DFT results

orthorhombic Br1 Cl2 Cs1 Li2 (space group Cmcm) by r2SCAN+SOC → valence-band spin splitting 0.00 meV, spin-splitting parameter α of the valence band 0.00 eV Å, spin splitting Δ_CB 0.00 meV, spin-splitting strength α in the conduction band 0.00 eV Å
triclinic La1 O6 Ta1 Te1 (space group P-1) by r2SCAN+SOC → valence-band spin splitting 0.00 meV, spin-splitting parameter α of the valence band 0.00 eV Å, spin splitting Δ_CB 0.00 meV, spin-splitting strength α in the conduction band 0.00 eV Å
cubic F6 Hg1 Th1 (space group Fm-3m) by r2SCAN+SOC → valence-band spin splitting 0.00 meV, spin-splitting parameter α of the valence band 0.00 eV Å, spin splitting Δ_CB 0.00 meV, spin-splitting strength α in the conduction band 0.00 eV Å
monoclinic F1 O2 Sb1 (space group C2/c) by r2SCAN+SOC → valence-band spin splitting 0.00 meV, spin-splitting parameter α of the valence band 0.00 eV Å, spin splitting Δ_CB 0.00 meV, spin-splitting strength α in the conduction band 0.00 eV Å
monoclinic C₄H₁₄Cl₄N₂Pd (space group P2₁/c) by r2SCAN+SOC → valence-band spin splitting 0.00 meV, spin-splitting parameter α of the valence band 0.00 eV Å, spin splitting Δ_CB 0.00 meV, spin-splitting strength α in the conduction band 0.00 eV Å
rhombohedral rhenium trichloride (ReCl₃) (space group R-3m) by r2SCAN+SOC → valence-band spin splitting 0.00 meV, spin-splitting parameter α of the valence band 0.00 eV Å, spin splitting Δ_CB 0.00 meV, spin-splitting strength α in the conduction band 0.00 eV Å
monoclinic Na3 S6 Sb2 Sc1 (space group C2/m) by r2SCAN+SOC → valence-band spin splitting 0.00 meV, spin-splitting parameter α of the valence band 0.00 eV Å, spin splitting Δ_CB 0.00 meV, spin-splitting strength α in the conduction band 0.00 eV Å
orthorhombic Ac2 B3 Na3 O9 (space group Amm2) by r2SCAN+SOC → valence-band spin splitting 11 meV, spin-splitting parameter α of the valence band 0.14 eV Å, spin splitting Δ_CB 0.00 meV
C11H15N3O3S (space group P-1) by r2SCAN+SOC → valence-band spin splitting 0.00 meV, spin-splitting parameter α of the valence band 0.00 eV Å, spin splitting Δ_CB 0.00 meV, spin-splitting strength α in the conduction band 0.00 eV Å
monoclinic O7 Ta2 Zn2 (space group C2/c) by r2SCAN+SOC → valence-band spin splitting 0.00 meV, spin-splitting parameter α of the valence band 0.00 eV Å, spin splitting Δ_CB 0.00 meV, spin-splitting strength α in the conduction band 0.00 eV Å
trigonal Cl2 F1 N3 Sr6 (space group P-3m1) by r2SCAN+SOC → valence-band spin splitting 0.00 meV, spin-splitting parameter α of the valence band 0.00 eV Å, spin splitting Δ_CB 0.00 meV, spin-splitting strength α in the conduction band 0.00 eV Å
orthorhombic Hg1 I2 Li2 S1 (space group Cmc2₁) by r2SCAN+SOC → valence-band spin splitting 16 meV, spin-splitting parameter α of the valence band 0.28 eV Å, spin splitting Δ_CB 0.00 meV
triclinic C₁₂H₈BrF₃N₂O₃ (space group P-1) by r2SCAN+SOC → valence-band spin splitting 0.00 meV, spin-splitting parameter α of the valence band 0.00 eV Å, spin splitting Δ_CB 0.00 meV, spin-splitting strength α in the conduction band 0.00 eV Å
triclinic Bi1 F8 H2 Rb1 (space group P-1) by r2SCAN+SOC → valence-band spin splitting 0.00 meV, spin-splitting parameter α of the valence band 0.00 eV Å, spin splitting Δ_CB 0.00 meV, spin-splitting strength α in the conduction band 0.00 eV Å
cubic As2 Sr4 Te1 (space group Fd-3m) by r2SCAN+SOC → valence-band spin splitting 0.00 meV, spin-splitting parameter α of the valence band 0.00 eV Å, spin splitting Δ_CB 0.00 meV, spin-splitting strength α in the conduction band 0.00 eV Å
C12H8O2S (space group P21) by r2SCAN+SOC → valence-band spin splitting 0.00 meV, spin splitting Δ_CB 0.00 meV
monoclinic O8 Sn1 Ta2 Zn2 (space group C2/c) by r2SCAN+SOC → valence-band spin splitting 0.00 meV, spin-splitting parameter α of the valence band 0.00 eV Å, spin splitting Δ_CB 0.00 meV, spin-splitting strength α in the conduction band 0.00 eV Å
orthorhombic Ag1 Li1 Na2 Se2 (space group Ibam) by r2SCAN+SOC → valence-band spin splitting 0.00 meV, spin-splitting parameter α of the valence band 0.00 eV Å, spin splitting Δ_CB 0.00 meV, spin-splitting strength α in the conduction band 0.00 eV Å
monoclinic Ca3 Hf1 P6 Th2 (space group C2/m) by r2SCAN+SOC → valence-band spin splitting 0.00 meV, spin-splitting parameter α of the valence band 0.00 eV Å, spin splitting Δ_CB 0.00 meV, spin-splitting strength α in the conduction band 0.00 eV Å
monoclinic Ca1 In6 Te10 (space group C2) by r2SCAN+SOC → valence-band spin splitting 0.00 meV, spin-splitting parameter α of the valence band 0.24 eV Å, spin splitting Δ_CB 71 meV
monoclinic K1 O8 Rb1 Re2 (space group C2/m) by r2SCAN+SOC → valence-band spin splitting 0.00 meV, spin-splitting parameter α of the valence band 0.00 eV Å, spin splitting Δ_CB 0.00 meV, spin-splitting strength α in the conduction band 0.00 eV Å
Li2BiS3 (space group P-1) by r2SCAN+SOC → valence-band spin splitting 0.00 meV, spin-splitting parameter α of the valence band 0.00 eV Å, spin splitting Δ_CB 0.00 meV, spin-splitting strength α in the conduction band 0.00 eV Å
orthorhombic Cs1 Cu2 I4 Li1 (space group I222) by r2SCAN+SOC → valence-band spin splitting 18 meV, spin-splitting parameter α of the valence band 0.14 eV Å, spin splitting Δ_CB 0.00 meV
orthorhombic Ge1 Mg2 N4 Ti1 (space group Pmn2₁) by r2SCAN+SOC → valence-band spin splitting 0.00 meV, spin splitting Δ_CB 0.00 meV